compound, case, functional, remark, binding energy Eb of the nitrogen 1s level with respect to the vacuum level of the surface without adsorbates (calibrated to one measured line) [eV], N 1s CLS relative to the substrate component [eV]
β-Si3N4(0001) with 6.0 NH2 and 6.0 NH per nm², "surface N atom (bonded to Si, and to Mo of the adsorbate; accepting an H bond from N; level with the adsorbate-free surface's top heavy atom) beside the adsorbed product of the step N-MoF5* + NH3 → N-MoF4(NH2)* + HF (earlier: MoF6 binds at N-H and loses F as HF), coverage 0.67 per nm²", PBEsol ΔSCF on r2SCAN+rVV10 geometries, "its lab check passed, but had no case like this; the product may have lower forms; less sure, as electrons probably drifted into a level that the hole pulls down", 400.91, 0.36